DFT results

tetragonal WYBaRbO$_6$ (#131) was studied in r2SCAN meta-GGA, where its density ρ equals 6.68 g/cm^3, its energy above the lowest-energy combination of other phases equals 13 meV atom⁻¹ and its cohesive energy equals 6.17 eV atom⁻¹.

A (10$\bar{1}$7) slab of rhombohedral CdCaSeS (#160) was studied in r2SCAN+rVV10, where its surface energy σ equals 0.70 J m-2.

Within r2SCAN, averaged at 300 K, over all directions, tetragonal MgAg$_2$GeS$_4$ (#121) is found to have a mean hole effective mass m$_h$* of 1.31 m_e.

rhombohedral ordered Cs$_{0.5}$Rb$_{1.5}$SeHI (#166) was studied in r2SCAN+rVV10, where its mean atomic volume equals 37.9 Å3/atom.